Computed values

## Ca2BiI [C2/m, no. 12], interstitial hydrogen (H_i)
the study of a defect (r2SCAN+rVV10, against HSE06's band edges) results
formation energy of interstitial H⁺ with the Fermi level at the valence band maximum: 0.78 eV
E_form (mid-gap Fermi level, growth conditions favoring the defect): 1.21 eV

## RbGeBr3 [Pna21, no. 33], interstitial hydrogen (H_i)
the study of a defect (r2SCAN+rVV10, against HSE06's band edges) results
formation energy of interstitial H⁺ with the Fermi level at the valence band maximum: 1.26 eV

## Y2HfS5 [Pnma, no. 62], interstitial hydrogen (H_i)
the study of a defect (r2SCAN, against HSE06's band edges) results
formation energy of interstitial H⁺ with the Fermi level at the valence band maximum: 0.26 eV
E_form (mid-gap Fermi level, growth conditions favoring the defect): 1.29 eV

## Ag3InF6 [P21/c, no. 14], interstitial hydrogen (H_i)
the study of a defect (r2SCAN, against HSE06's band edges) results
formation energy of interstitial H⁺ with the Fermi level at the valence band maximum: -1.23 eV
E_form (mid-gap Fermi level, growth conditions favoring the defect): 0.91 eV